- CHCHCH(O)CHCCC + O → CCHCH(O)CHCCC + OH reaction with all species adsorbed on Ru(10-11): r2SCAN+rVV10//rev-vdW-DF2 (remark: the same calculation in rev-vdW-DF2 missed its lab check; a much lower path may exist) barrier height from the separately adsorbed reactants 1.76 eV
- cyclo[CH(O)CH2CH2CHCHCH]_ad + O_ad → cyclo[CH(O)CH2CHCHCHCH]_ad + OH_ad on the (110) surface of Mo: RPBE//rev-vdW-DF2 barrier height from the separately adsorbed reactants 1.55 eV